Calculated properties

Formula, Case, Functional, Remark, Isotropic ³⁹K hyperfine coupling a [MHz], Axial ³⁹K hyperfine coupling b (A∥ = a + 2b) [MHz]
alpha-GaN, "potassium dopant on a gallium site (KGa), charge +1, spin 3/2, about Cs symmetry, nucleus: K with 5 N at 2.36 to 3.20 Å, part of the defect, 2.36 Å from the atom with the most spin", DD-PBE0 on HSE06 geometries, a state with opposed spins is lower; the ground state is unsure; the isotropic part lacks core polarization, 14.3, -1.37